Calculated properties

## ordered PtGe0.5Si0.5 (space group Pmma), (100)-oriented surface, 5.0 Å film
DFT-PBE results
surface energy: 0.57 J/m2

## ordered GaP0.2As0.4Sb0.4 (space group R3m), (11-20)-oriented surface, 4.1 Å film
DFT-r2SCAN results
surface energy: 0.47 J/m2

## zircon-type hafnium silicate, (110)-oriented surface, 4.7 Å film
SevenNet-l3i5 (machine-learned potential) results
surface energy: 1.24 J/m2

## FeB-type hafnium monosilicide, (100)-oriented surface, 6.8 Å film
DFT-r2SCAN results
surface energy: 2.57 J/m2

## Pb3C2Ge (space group P3m1), (11-20)-oriented surface, 8.0 Å film
DFT-PBE results
surface energy: 0.46 J/m2

## AlGa2As3 (space group P3m1), (11-20)-oriented surface, 8.0 Å film
DFT-r2SCAN results
surface energy: 0.76 J/m2

## Ru3NiPt2Al6 (space group Cmmm), (010)-oriented surface, 6.4 Å film
MACE-MPA-0 (machine-learned potential) results
surface energy: 1.65 J/m2

## TiSi (space group Fm-3m), (110) surface, 9.0 Å film
SevenNet-0 (machine-learned potential) results
surface energy: 1.72 J/m2

## Sn4Ge3 (space group C2/m), (001) surface, 18.4 Å film
DFT-r2SCAN results
remark: doubtful: it includes the strain energy of another functional's geometry
surface energy: 0.23 J/m2

## trigonal Te (space group P3121), (0001) surface, 9.9 Å film
r²SCAN+rVV10 results
remark: doubtful: it includes the strain energy of another functional's geometry
surface energy: 0.49 J/m2

## SrCaOsH6 (space group F-43m), (110) surface, 10.4 Å film
DFT-PBEsol results
surface energy: 0.76 J/m2

## α-iron, (001)-oriented surface, 4.3 Å film
DFT-PBE results
remark: doubtful: it includes the strain energy of another functional's geometry
surface energy: 2.48 J/m2
observed: Fe (δ, Im-3m): mean surface energy = 1.91 J/m² (at melting point, in argon, zero creep)

## MnFe (space group P4/mmm), (110) surface, 3.4 Å film
DFT (LDA) results
remark: doubtful
surface energy: 4.06 J/m2

## RuNiAgAl2 (space group I4mm), (110) surface, 8.4 Å film
DFT-PBE results
remark: doubtful: it includes the strain energy of another functional's geometry
surface energy: 1.63 J/m2

## NbSiC2 (space group P63mc), (11-20) surface, 6.4 Å film
DFT-r2SCAN results
remark: doubtful: it includes the strain energy of another functional's geometry
surface energy: 1.62 J/m2

## BeOs2Si (space group Fm-3m), (110) surface, 8.1 Å film
revPBE results
remark: doubtful: it includes the strain energy of another functional's geometry
surface energy: 2.16 J/m2